[r²SCAN] Ca₈Rh₂Ag (Cm, monoclinic): incompressibility = 28 GPa
[r2SCAN+rVV10] KNaTe (Pnma, orthorhombic): incompressibility = 20 GPa
[r²SCAN] La₃Ag₂Sn₄ (C2/m, monoclinic): incompressibility = 65 GPa
[r²SCAN] MnCu₂Zn₆ (C2/m, monoclinic): incompressibility = 108 GPa
[r2SCAN+rVV10] 1T-PtSe₂: incompressibility = 46 GPa
[r2SCAN+U] La₂NiInO₆ (P2₁/c, monoclinic): incompressibility = 146 GPa
[r²SCAN] Y₂Ni₃CuGe₄ (P-4m2, tetragonal): incompressibility = 129 GPa
[r²SCAN] CrIr₂Zn (P4/mmm, tetragonal): incompressibility = 234 GPa
[r2SCAN+rVV10] K₄Au₆S₅ (P-62c, hexagonal): incompressibility = 27 GPa
[r²SCAN] CaYPt2In4 (Amm2): incompressibility = 88 GPa
[r²SCAN] Sc2RhAu (P4/mmm): incompressibility = 131 GPa
[r²SCAN] perovskite LaPdO₃: incompressibility = 174 GPa